[rev-vdW-DF2] bare Co(0001), ordered monolayer of the phosphonic acid C12H27O3P (R-PO(OH)2 → RPO3* + H2, R = dodecyl), 3.81 molecules per nm², 1 per cell (remark: not checked against measurements; uncertain by about 0.2 μB): change in the ferromagnetic slab's spin moment on coating = 0.2 μB per molecule